Computed values

Q: What does r2SCAN give for Gd1 Li1 Se2 (R3̄m)?
A: The slope of E_g versus pressure is -98.9 meV/GPa, the theoretical change in band gap per unit volumetric strain is 4.15 eV, the theoretical dE_g^dir/d ln V is 4.18 eV, the volume scaling exponent of the magnetic moment is 0.01 and the inverse volume compressibility is 42.0 GPa.

Q: What does r²SCAN+rVV10 give for Cs1 Fe1 S3 Y1 (P2₁/m)?
A: The electron effective mass along b is 6.2 m0 and the effective mass of electrons at an angle of 8° to [101] is 17 m0.

Task: estimate the r2SCAN result for In1 Rh1 Sr1 Zn1 (R3m).
Answer: bare conduction-electron plasma energy E_p 3.81 eV, lowest principal unscreened plasma frequency 1.70 eV, lowest plasmon energy 11.21 eV, −ε_1/ε_2 at 633 nm 0.62, solar absorptance α_s (opaque) 36 % and VLT (10 nm film) 34 %

Q: What does r2SCAN give for Co1 Na1 Np2 O8 (Cmmm)?
A: The formation energy from the elements is -2.45 eV atom⁻¹.